First-principles data

RPBE on r2SCAN geometries gives Mo interstitial migration in vanadium aluminum carbide in P6₃/mmc (remark: not checked against measurements) an E_m in the (001) plane of 0.74 eV, an upper-bound activation energy for migration in three dimensions of 5.42 eV and a transition-state solution energy of Mo, highest saddle, vs. elemental bulk Mo of 4.99 eV.